Relaxed structures from a DFT study of Mn at the coincidence interface of Mo(110) with N-terminated wurtzite AlN(000-1)

They can include metastable forms and reference structures, such as a clean host or a free molecule. Learned potentials proposed many of the starting structures, and made any amorphous part.

A slab (Al40MnMo71N40, net moment 0.7 μB), relaxed in r2SCAN with the first 32 atoms held:
152
Lattice="-2.7286 7.7175 0 -10.9142 0 0 0 0 34.56" pbc="T T F"
N -8.164 2.907 13.831
N -2.707 2.907 13.831
N -10.884 4.419 13.782
N -5.427 4.419 13.782
N -8.126 5.993 13.817
N -2.669 5.993 13.817
N -10.852 7.528 13.809
N -5.396 7.528 13.809
N -10.875 1.337 13.861
N -5.418 1.337 13.861
Al -9.093 4.477 14.441
Al -3.636 4.477 14.441
Al -11.752 5.965 14.443
Al -6.295 5.965 14.443
Al -9.059 1.349 14.467
Al -3.602 1.349 14.467
Al -11.819 2.879 14.457
Al -6.362 2.879 14.457
Al -9.062 7.506 14.5
Al -3.604 7.506 14.5
Mo -10.664 1.088 16.959
Mo -5.207 1.088 16.959
Mo -9.786 6.134 17.048
Mo -4.329 6.134 17.048
Mo -7.94 1.014 17.072
Mo -2.483 1.014 17.072
Mo -8.805 3.602 17.067
Mo -3.348 3.602 17.067
Mo -11.526 3.683 17.09
Mo -6.069 3.683 17.09
Mo -12.526 6.201 17.091
Mo -7.07 6.201 17.091
Mn -7.237 7.528 5.205
N -3.669 1.27 6.381
N -6.4 6.073 6.394
N -8.962 7.538 6.381
N -3.612 7.511 6.537
N -9.05 1.338 6.609
N -11.827 2.869 6.558
N -6.358 2.929 6.569
N -9.091 4.434 6.585
N -3.639 4.428 6.595
N -11.774 5.979 6.604
Al -10.914 1.317 6.935
Al -2.722 2.803 6.874
Al -5.509 4.5 6.885
Al -10.751 7.521 6.895
Al -5.448 1.424 7.017
Al -8.133 2.942 6.961
Al -10.864 4.376 6.958
Al -8.182 5.94 7.026
Al -2.706 6.021 6.96
Al -5.361 7.526 7.011
N -2.717 2.877 8.85
N -10.852 1.353 8.896
N -5.414 1.356 8.923
N -8.15 2.885 8.919
N -10.891 4.437 8.911
N -5.417 4.476 8.868
N -8.142 5.988 8.932
N -2.67 5.964 8.893
N -10.85 7.525 8.851
N -5.417 7.536 8.925
Al -9.061 1.347 9.434
Al -11.814 2.883 9.396
Al -6.338 2.913 9.403
Al -9.076 4.433 9.417
Al -3.613 4.432 9.411
Al -11.787 5.985 9.426
Al -6.337 5.998 9.448
Al -9.055 7.533 9.449
Al -3.598 7.524 9.403
Al -3.618 1.35 9.45
N -11.817 2.879 11.344
N -6.348 2.894 11.349
N -3.615 4.441 11.34
N -11.795 5.992 11.344
N -3.606 7.525 11.338
N -9.073 1.346 11.363
N -3.62 1.357 11.372
N -9.078 4.442 11.351
N -6.341 5.987 11.36
N -9.073 7.532 11.358
Al -10.881 1.343 11.899
Al -5.426 1.353 11.908
Al -8.157 2.902 11.893
Al -2.702 2.902 11.906
Al -10.888 4.428 11.872
Al -5.426 4.435 11.882
Al -8.148 5.986 11.895
Al -2.687 5.988 11.889
Al -10.87 7.528 11.907
Al -5.407 7.529 11.894
Mo -9.751 2.327 19.229
Mo -7.004 2.327 19.229
Mo -4.293 2.329 19.23
Mo -1.546 2.327 19.227
Mo -7.941 4.906 19.249
Mo -2.484 4.907 19.247
Mo -11.581 7.488 19.214
Mo -8.84 7.492 19.231
Mo -6.127 7.49 19.214
Mo -3.384 7.492 19.236
Mo -10.653 4.918 19.252
Mo -5.196 4.92 19.251
Mo -10.656 1.047 21.459
Mo -7.929 1.05 21.46
Mo -5.203 1.048 21.468
Mo -2.48 1.057 21.466
Mo -11.567 3.621 21.459
Mo -8.843 3.622 21.468
Mo -6.107 3.62 21.471
Mo -3.383 3.622 21.456
Mo -12.476 6.192 21.471
Mo -9.753 6.203 21.469
Mo -7.026 6.199 21.466
Mo -4.3 6.204 21.46
Mo -9.747 2.341 23.697
Mo -7.025 2.335 23.69
Mo -4.297 2.326 23.713
Mo -1.564 2.34 23.68
Mo -10.655 4.92 23.714
Mo -7.929 4.914 23.693
Mo -5.205 4.905 23.699
Mo -2.475 4.91 23.682
Mo -11.568 7.487 23.697
Mo -8.843 7.483 23.71
Mo -6.114 7.481 23.698
Mo -3.385 7.484 23.682
Mo -7.909 1.034 25.946
Mo -2.46 1.043 25.94
Mo -10.663 1.056 25.917
Mo -11.566 3.634 25.941
Mo -8.83 3.62 25.917
Mo -6.124 3.629 25.916
Mo -3.388 3.614 25.94
Mo -12.495 6.204 25.938
Mo -7.046 6.214 25.943
Mo -4.291 6.193 25.917
Mo -5.215 1.054 25.951
Mo -9.739 6.196 25.953
Mo -4.278 2.387 28.007
Mo -10.677 4.862 28.007
Mo -11.632 7.455 28.014
Mo -6.055 7.514 28.012
Mo -9.744 2.296 28.056
Mo -1.527 2.336 28.051
Mo -7.087 2.435 28.055
Mo -7.869 4.813 28.054
Mo -2.513 4.913 28.052
Mo -5.209 4.952 28.055
Mo -3.383 7.481 28.068
